Simulation summary

α-Al₂O₃ (0001) (hydroxylated, bridging OH: 15.3 nm⁻²), In atom (bonded to 3 N, and to O of the surface) of intact adsorbed In(NMe2)3, surface coverage 0.73 nm⁻²; HSE06 ΔSCF on r2SCAN+rVV10 geometries (remark: its lab check passed, but had no case like this; its calibration, in a metal, may not carry over); In 3d5/2 binding energy (referenced to the vacuum level of the adsorbate-free surface, calibrated to one measured line) 449.16 eV
pristine InP(110), surface In atom (bonded to 3 P, and to N of the adsorbate; 0.5 Å below the adsorbate-free surface's top heavy atom) beside intact adsorbed NH3, surface coverage 0.68 nm⁻²; PBEsol ΔSCF on r2SCAN+rVV10 geometries (remark: its lab check passed, but had no case like this; its calibration, in a metal, may not carry over); In 3d5/2 binding energy (referenced to the vacuum level of the adsorbate-free surface, calibrated to one measured line) 449.16 eV
bare bixbyite In2O3(111), surface In atom (bonded to 5 O, and to O of the adsorbate; 0.9 Å below the adsorbate-free surface's top heavy atom) beside intact adsorbed acetic acid, coverage 0.56 per nm²; HSE06 ΔSCF on r2SCAN+rVV10 geometries (remark: its calibration, in a metal, may not carry over; at best metastable, as a reacted form is lower); In 3d5/2 binding energy (referenced to the vacuum level of the adsorbate-free surface, calibrated to one measured line) 449.10 eV